Simulation summary

compound; system; functional; remark; result
underdense amorphous InGaZnO4 of density 4.75 g/cm³; "Ga atom (bonded to 4 O; 3.92 Å from the defect) at interstitial H (charge -1; as a hydroxyl; nearest metals Zn at 2.6 Å, Zn at 2.7 Å, In at 3.0 Å, Ga at 3.5 Å and In at 3.8 Å)"; HSE06 on r2SCAN geometries; "such values missed their lab check; a learned potential made the glass; the structure isn't a minimum in HSE06; metals trap two of the electrons, and in HSE06 such forms are almost never as stable as charge +1; includes a lasting rearrangement of the glass; the sign means little, as η is near 1"; ⁷¹Ga QCC (C_Q) -12.2 MHz
amorphous In-Ga-Zn oxide (In:Ga:Zn = 1:1:2); "Ga atom (with a share of the trapped electrons; neighbours O at 1.91, 1.94 and 1.94 Å; nearest metal Ga at 2.44 Å; 1.54 Å from the defect) at an O vacancy holding one H (charge -1; as H on metal; the missing O was bonded to 2 Ga and 1 Zn; nearest metals Ga at 1.5 Å, Ga at 1.7 Å, Zn at 2.1 Å, Zn at 3.2 Å and Zn at 3.4 Å)"; HSE06 on r2SCAN geometries; "such values missed their lab check; a learned potential made the glass; metals trap two of the electrons, and in HSE06 such forms are almost never as stable as charge +1"; "⁷¹Ga QCC (C_Q) -30.0 MHz; EFG tensor asymmetry 0.23"
amorphous Ga-Zn oxide (Ga:Zn = 5:1); "Ga atom (bonded to 4 O; 3.88 Å from the defect) at interstitial H (charge +1; as a hydroxyl; nearest metals Ga at 2.3 Å, Zn at 2.4 Å, Zn at 2.8 Å, Ga at 3.0 Å and Ga at 3.3 Å)"; HSE06 on r2SCAN geometries; "such values missed their lab check; a learned potential made the glass"; ⁷¹Ga QCC (C_Q) -26.6 MHz
a-In–Ga–Zn–O with cation ratio In:Ga:Zn = 1:3:6; "Ga atom (bonded to 4 O; 3.91 Å from the defect) at interstitial H (charge +1; as a hydroxyl; nearest metals Ga at 2.4 Å, Zn at 2.6 Å, Zn at 2.6 Å, Ga at 2.8 Å and Zn at 3.1 Å)"; HSE06 on r2SCAN geometries; "such values missed their lab check; a learned potential made the glass"; ⁷¹Ga QCC (C_Q) -13.8 MHz
amorphous In-Ga-Zn oxide (In:Ga:Zn = 1:2:1); "Ga atom (bonded to 4 O; 3.10 Å from the defect) at an O vacancy (charge +2; the missing O was bonded to 2 Ga and 1 Zn; nearest metals Ga at 2.5 Å, Zn at 2.7 Å, Ga at 2.7 Å, Ga at 2.9 Å and Ga at 3.1 Å)"; LAK on r2SCAN geometries; "such values missed their lab check; a learned potential made the glass"; ⁷¹Ga QCC (C_Q) 10.2 MHz
a-In–Ga–Zn–O with cation ratio In:Ga:Zn = 1:1:4; "Ga atom (bonded to 4 O; 3.32 Å from the defect) at an O vacancy with one H 2.1 Å away (charge -1; as H on metal; the missing O was bonded to 1 Ga and 2 Zn; the metals nearest to the vacant site are Ga at 1.5 Å, Zn at 1.6 Å, Zn at 1.9 Å, Ga at 3.3 Å and Zn at 3.4 Å)"; LAK on r2SCAN geometries; "such values missed their lab check; a learned potential made the glass; it may ionize in a larger cell; metals trap two of the electrons, and in HSE06 such forms are almost never as stable as charge +1"; ⁷¹Ga QCC (C_Q) -9.5 MHz
amorphous In-Ga-O with In:Ga = 3:1; "Ga atom (bonded to 4 O; 3.59 Å from the defect) at an O vacancy holding one H (charge +1; as H on metal; the missing O was bonded to 3 In and 1 Ga; nearest metals Ga at 1.8 Å, In at 2.2 Å, In at 2.3 Å, In at 2.8 Å and Ga at 3.4 Å)"; r2SCAN meta-GGA; "such values missed their lab check; a learned potential made the glass"; "⁷¹Ga QCC (C_Q) -8.9 MHz; EFG tensor asymmetry 0.86"
amorphous Ga-Zn-O with Ga:Zn = 2:1; "Ga atom (bonded to 5 O; 3.90 Å from the defect) at an O vacancy holding two H (charge 0; as two H on metals; the missing O was bonded to 2 Ga and 1 Zn; nearest metals Ga at 1.7 Å, Ga at 1.9 Å, Zn at 2.0 Å, Zn at 3.0 Å and Ga at 3.1 Å)"; r2SCAN meta-GGA; "such values missed their lab check; a learned potential made the glass"; "⁷¹Ga QCC (C_Q) -13.8 MHz; EFG tensor asymmetry 0.84"